[DFT (PBEsol)] HgMg2ZnSeTe3 (Amm2): formation enthalpy = -0.6 eV per atom
[r2SCAN+SOC] Ti2PdAu3 (P4mm): formation enthalpy = -0.6 eV per atom
[vdW-DF2] ordered WSi0.5Ge0.5 (P2/m): formation enthalpy = 0.6 eV per atom
[DFT (r2SCAN)] Co2Si (P-62m): formation enthalpy = -0.3 eV per atom [experimental value: Co2Si (Co2Si type, orthorhombic, Pnma): formation enthalpy -27.6 kcal/mol, or -0.399 eV/atom]
[optB86b-vdW] Hg5SSe4 (R3m) (remark: doubtful: it includes the strain energy of another functional's geometry): formation enthalpy = -0.1 eV per atom
[DFT (PBEsol)] Al2RuPd (Fm-3m): formation enthalpy = -0.8 eV per atom
[DFT (r2SCAN)] Nb3AlC (Pm-3m): formation enthalpy = -0.3 eV per atom
[OFR2] Cu2InAlTe4 (I-4) (remark: doubtful: it includes the strain energy of another functional's geometry): formation enthalpy = -0.3 eV per atom
[DFT (PBEsol)] ScPt6Al (P4/mmm): formation enthalpy = -0.9 eV per atom
[PBEsol+D3(BJ)] ordered Cd0.25Zn0.75Se (Pm): formation enthalpy = -0.5 eV per atom
[DFT (r2SCAN)] MgYNi2Si2 (P-3m1): formation enthalpy = -0.7 eV per atom
[DFT (PBEsol)] Al3PAs2 (I4/mmm): formation enthalpy = -0.3 eV per atom